{"compound": "TaNbS₂Se₂", "space_group": "P-6m2, #187", "system": "in the unit cell of TaReS₂Se₂", "method": "PBEsol", "near-Fermi-level density of states (DOS, window half-width ≈ 0.2 eV) [states/eV per atom]": 0.840}
{"compound": "ordered W₀.₈Mo₀.₂N", "space_group": "P-6m2, #187", "method": "WC", "near-Fermi-level density of states (DOS, window half-width ≈ 0.2 eV) [states/eV per atom]": 0.536}
{"compound": "WSiC₂", "space_group": "P3m1, #156", "method": "LDA", "near-Fermi-level density of states (DOS, window half-width ≈ 0.2 eV) [states/eV per atom]": 0.397}
{"compound": "Ag₅CuSn₂", "space_group": "Pmm2, #25", "system": "under uniaxial strain of -2.4% in the [100] direction", "method": "WC", "near-Fermi-level density of states (DOS, window half-width ≈ 0.2 eV) [states/eV per atom]": 0.287}
{"compound": "BiRuAl₂Se₆", "space_group": "R3, #146", "system": "under 5 GPa", "method": "PBE", "near-Fermi-level density of states (DOS, window half-width ≈ 0.2 eV) [states/eV per atom]": 0.440}
{"compound": "CuGeO₂", "space_group": "P4/nmm, #129", "system": "in the unit cell of SnGeO₂", "method": "LDA", "near-Fermi-level density of states (DOS, window half-width ≈ 0.2 eV) [states/eV per atom]": 0.254}
{"compound": "IrPtO4", "space_group": "Cmmm", "system": "+1% uniaxial strain along [100]", "method": "PBE", "near-Fermi-level density of states (DOS, window half-width ≈ 0.2 eV) [states/eV per atom]": 0.717, "energy difference ΔE with respect to the unstrained lattice [meV atom⁻¹]": 1.183, "applied uniaxial stress (σ > 0 for tension) [GPa]": 3.526}
{"compound": "tetragonal SnP", "method": "r²SCAN", "near-Fermi-level density of states (DOS, window half-width ≈ 0.2 eV) [states/eV per atom]": 0.234, "average vF [10⁵ m/s]": 14.28}
{"compound": "ordered NiGe₀.₅Si₀.₅", "space_group": "Pmc2₁, #26", "system": "under biaxial strain of +1.5% in the (001) plane", "method": "LDA", "near-Fermi-level density of states (DOS, window half-width ≈ 0.2 eV) [states/eV per atom]": 0.287, "energy difference ΔE with respect to the unstrained lattice [meV atom⁻¹]": 4.296, "average in-plane stress (tensile positive) [GPa]": 3.960}
{"compound": "CaRuO₂Se", "space_group": "P4/mmm, #123", "system": "under 10 GPa", "method": "LDA", "near-Fermi-level density of states (DOS, window half-width ≈ 0.2 eV) [states/eV per atom]": 0.471}
{"compound": "MoP", "space_group": "P-6m2, #187", "system": "under 10 GPa", "method": "LDA", "near-Fermi-level density of states (DOS, window half-width ≈ 0.2 eV) [states/eV per atom]": 0.347, "average vF [10⁵ m/s]": 6.817}
{"compound": "B2 PdIn", "system": "under 9 GPa", "method": "PBE", "near-Fermi-level density of states (DOS, window half-width ≈ 0.2 eV) [states/eV per atom]": 0.335, "average vF [10⁵ m/s]": 10.31}